Simulation summary

[HSE] wurtzite AlN (P63mc), B on Al's site next to a vacancy of Al, charge -2, spin 1/2, about C1 symmetry, nucleus: Al with 4 N at 1.88 to 1.90 Å, 4.65 Å from the atom with the most spin (remark: the isotropic part lacks core polarization): isotropic ²⁷Al hyperfine coupling a = 4.13 MHz, axial ²⁷Al hyperfine coupling b (A∥ = a + 2b) = 0.77 MHz
[PBEsol on HSE06 geometries] alpha-Al2O3 (R-3c, No. 167), N interstitial, charge 0, spin 1/2, about C1 symmetry, nucleus: Al with 5 O at 1.83 to 2.08 Å and 1 N at 1.92 Å, 1.92 Å from the atom with the most spin (remark: the isotropic part lacks core polarization): isotropic ²⁷Al hyperfine coupling a = -15.0 MHz, axial ²⁷Al hyperfine coupling b (A∥ = a + 2b) = 0.78 MHz